We ran ωB97M-V//r²SCAN+rVV10 on atomic Cl adsorbed on dried amorphous SiO2, with strained, exposed Si and 1.4 free OH per nm² (coverage 0.69 per nm²) (remark: the same calculation in r2SCAN+rVV10 missed its lab check; one small patch, and a learned potential made the glass; the surface is metastable, as it has a lower form) and found that its adsorption energy E$_{ads}$ (negative = exothermic) is -0.52 eV and its adsorption energy referenced to half a gas-phase Cl$_2$ molecule is 0.73 eV.
When SiH3(NiPr2) adsorbed on bare NiAl(110) (coverage 1.08 per nm², intact) is calculated with rev-vdW-DF2 (remark: the same calculation in r2SCAN+rVV10 missed its lab check; partly dissociated, with a bond stretched by over 18%), the adsorption energy E$_{ads}$ (negative = exothermic) is -1.36 eV.
We ran ωB97M-V//r²SCAN+rVV10 on CoCp2 adsorbed on bare monoclinic HfO2(-111) (coverage 0.76 per nm², intact) (remark: not checked against measurements) and found that its adsorption energy E$_{ads}$ (negative = exothermic) is -1.15 eV.
We ran rev-vdW-DF2 on adsorbed Si$_2$Cl$_6$ on Si-terminated TaSi$_2$(10$\bar{1}$2) (remark: this method missed its lab check) and found that its E$_{ads}$ (negative if bound) is -0.52 eV and its ΔE$_f$ (vs. HCl(g), SiH$_4$(g), H$_2$(g)) is -5.27 eV.
We ran r²SCAN+rVV10 on PCl$_3$ on the bare (101) surface of anatase TiO$_2$ (coverage 0.86 per nm², intact) (remark: not checked against measurements; at best metastable, as a reacted form is lower in r2SCAN+rVV10) and found that its adsorption energy E$_{ads}$ (negative = exothermic) is -0.73 eV.
When N$_2$ on amorphous InGaZnO$_4$ with 6.9 OH/nm² (coverage 0.86 per nm², intact) is calculated with HSE06-D3//r²SCAN+rVV10 (remark: not checked against measurements; one small patch, and a learned potential made the glass; the surface is metastable, as it has a lower form), the adsorption energy E$_{ads}$ (negative = exothermic) is -0.24 eV.
When HfBr$_4$ adsorption on Si(100)-2×1 with a single Cl on each atom of every dimer (coverage 0.85 per nm², intact) is calculated with r²SCAN+rVV10 (remark: not checked against measurements; at best metastable, as a reacted form is lower in r2SCAN+rVV10), the adsorption energy E$_{ads}$ (negative = exothermic) is -0.37 eV.
When CO on GaN(0001) terminated by a 3:1 mix of OH and H$_2$O on the top Ga atoms (coverage 0.95 per nm², intact) is calculated with HSE06-D3//r²SCAN+rVV10 (remark: not checked against measurements; the slab has an unscreened polarization field; the surface is metastable, as it has a lower form; at best metastable, as a reacted form is lower in r2SCAN+rVV10), the adsorption energy E$_{ads}$ (negative = exothermic) is -0.21 eV.
When AlMe2Cl adsorbed on bare Ge(100), with buckled dimers (p(2×2)) (coverage 0.78 per nm², intact) is calculated with RPA+rSE@PBEsol//r²SCAN+rVV10 (remark: not checked against measurements; counts from the monomer, though the vapour can be largely dimers; at best metastable, as a reacted form is lower in r2SCAN+rVV10), the adsorption energy E$_{ads}$ (negative = exothermic) is -1.47 eV.
When O-precovered Ru(0001) (3.9 O per nm²) with adsorbed H$_2$O (1.02 nm² cell) is calculated with r²SCAN+rVV10//rev-vdW-DF2 (remark: the same calculation in rev-vdW-DF2 missed its lab check on clean surfaces), the E$_{ads}$ (negative if bound) is -1.01 eV and the ΔE$_{ads}$ relative to the clean surface (positive = weaker adsorption) is -0.27 eV.
We ran RPBE//rev-vdW-DF2 on TiBr3 adsorbed on Al-terminated Al3Ti(110) (remark: the same calculation in rev-vdW-DF2 missed its lab check; the program warned about an electronic state) and found that its E$_{ads}$ (negative if bound) is -1.61 eV and its formation energy w.r.t. Ti(s) + HBr(g) + H$_2$(g) is -4.51 eV.
We ran rev-vdW-DF2 on Hf(NMe2)4 adsorbed on bare RuO2(110) (coverage 0.85 per nm², intact) (remark: the same calculation in r2SCAN+rVV10 missed its lab check; partly dissociated, with a bond stretched by over 18%; at best metastable, as a reacted form is lower in r2SCAN+rVV10) and found that its adsorption energy E$_{ads}$ (negative = exothermic) is -4.12 eV.